Computed values

When BaSr3Ag4 intermetallic in Pm, monoclinic is calculated with RPBE (remark: +0.35 eV on another face), the E_ads(N) from RPBE is -0.15 eV.
We ran r²SCAN on yttrium hafnium nitride (YHf2N2) in R-3m, rhombohedral and found that its E_f is -1.58 eV/atom.
When the (112) surface of aluminum molybdenum nitride (Al5Mo7N14) in Cmcm, orthorhombic is calculated with r²SCAN, the γ_surf is 2.50 J/m^2.
We ran r²SCAN on La3BN in Pnma, orthorhombic and found that its largest site-resolved magnetic moment is 0.15 μB, its saturation magnetic polarisation J_s is 0.10 T and its modulus of the electron spin polarization P(E_F) is 96 %.
We ran r²SCAN on LaTh3Ru4 in P21/m and found that its density is 11.44 g/cm3, its energy above the lowest-energy combination of other phases is 31 meV/atom, its cohesive energy of the solid is 6.30 eV/atom and its N(E_F) is 0.62 per eV per atom.
When cesium palladium tin telluride (CsPd5SnTe2) in P4/mmm, tetragonal is calculated with r2SCAN+rVV10, the density is 8.36 g/cm3, the energy above the lowest-energy combination of other phases is -9 meV/atom, the cohesive energy of the solid is 4.12 eV/atom and the N(E_F) is 0.36 per eV per atom.
We ran r²SCAN on the (010) surface of bismuth platinum selenide (Bi2PtSe2) in P1, triclinic and found that its γ_surf is 0.15 J/m^2.
We ran r2SCANh on potassium ditungstate in P21/c, monoclinic and found that its calculated direct band gap is 4.32 eV, its density is 5.81 g/cm3 and its energy above the lowest-energy combination of other phases is -21 meV/atom.
We ran r2SCAN+rVV10 on nickel titanium fluoride (NiTiF8) in Pmmn, orthorhombic and found that its density is 3.76 g/cm3, its energy above the lowest-energy combination of other phases is 1 meV/atom and its cohesive energy of the solid is 4.32 eV/atom.
When the (30-1) surface of titanium molybdenum nitride (Ti2Mo2N5) in C2/m, monoclinic is calculated with r²SCAN, the γ_surf is 1.26 J/m^2.
We ran r²SCAN on cobalt nickel silicide (Co3NiSi8) in Pm-3m, cubic and found that its shear modulus G is 85 GPa and its E is 223 GPa.
When Hf3GeO8 in I-42m, tetragonal is calculated with r²SCAN, the average volume per atom is 10.7 Å³ per atom.
We ran r²SCAN on the (211) surface of Zr4NbGe3 in I4/mcm and found that its γ_surf is 1.95 J/m^2.
When LiRh3O6 in Pnnm is calculated with r²SCAN, the largest site-resolved magnetic moment is 0.36 μB, the saturation magnetic polarisation J_s is 0.24 T, the modulus of the electron spin polarization P(E_F) is 82 % and the ferromagnetic stabilization energy relative to the lowest competing magnetic order is 13 meV per magnetic atom.
We ran r²SCAN on iron cobalt beryllium silicide (FeCo2BeSi2) in Cmmm, orthorhombic and found that its incompressibility is 243 GPa.
We ran r2SCAN+rVV10 on the (11-23) surface of strontium lanthanum oxide (Sr2La2O5) in R-3m, rhombohedral and found that its γ_surf is 1.19 J/m^2.
When Li2Ni2Ga3 intermetallic in R3m, rhombohedral is calculated with r²SCAN, the shear modulus G is 39 GPa and the E is 103 GPa.
We ran r2SCAN+rVV10 on Li3GeS in R-3m, rhombohedral and found that its E_f is -0.99 eV/atom.
We ran r²SCAN on the (10-12) surface of tantalum tungsten carbide (Ta2WC3) in P63mc, hexagonal and found that its γ_surf is 2.91 J/m^2.
We ran r²SCAN on a dilute Cu solute in VFe3B4 in P-4m2 and found that its solution energy of Cu relative to its pure element is 1.21 eV, its enthalpy of solution of Cu at saturation is 1.21 eV, its volume change per Cu solute atom is 0.6 Å³ and its solution enthalpy difference (at saturation minus from the element) is 0.00 eV.
When CuPd(HCO3)(NO3)3 (110) in P-1, triclinic is calculated with r2SCAN+U+rVV10 (remark: may be polar), the γ_surf is 0.47 J/m^2.
When titanium iridium silicide (TiIrSi) in F-43m, cubic is calculated with r²SCAN, the largest site-resolved magnetic moment is 0.50 μB, the saturation magnetic polarisation J_s is 0.22 T, the modulus of the electron spin polarization P(E_F) is 59 % and the ferromagnetic stabilization energy relative to the lowest competing magnetic order is 26.2 meV per magnetic atom.
When ZrLu2CaSeS5 in P1, triclinic is calculated with r2SCAN+rVV10, the E_f is -2.17 eV/atom.
We ran r²SCAN on Sn5Al3Ir8Ta8Li3 in Cm, monoclinic and found that its incompressibility is 194 GPa.
When a neutral Mg vacancy in Al3ZnMg8Ag4Te16 in P1, triclinic is calculated with r²SCAN, the change in net spin moment caused by a single vacancy is 0.00 μB.
When CaNiGa in P4/nmm is calculated with r²SCAN, the magnetic moment is 0.00 μ_B/atom.
We ran r2SCAN+rVV10 on LaBaHOF2 in R-3m, rhombohedral and found that its E_f is -3.30 eV/atom.
When Nb3I6F in Cmce, orthorhombic is calculated with r2SCAN+rVV10, the density is 5.31 g/cm3, the energy above the lowest-energy combination of other phases is 29 meV/atom and the cohesive energy of the solid is 3.93 eV/atom.
We ran r²SCAN on scandium gold germanide (ScAuGe) in P63mc, hexagonal and found that its shear modulus G is 51 GPa and its E is 132 GPa.
When SnGe6Si in P-42m, tetragonal is calculated with r2SCAN+rVV10, the average volume per atom is 23.6 Å³ per atom.
When Ca4Ga6O14 in Cmc21, orthorhombic is calculated with HSE06, the calculated band gap is 4.44 eV.
We ran r²SCAN on Hf3C2P2 in P-3m1 and found that its density is 9.86 g/cm3, its energy above the lowest-energy combination of other phases is 222 meV/atom, its cohesive energy of the solid is 6.78 eV/atom and its N(E_F) is 0.28 per eV per atom.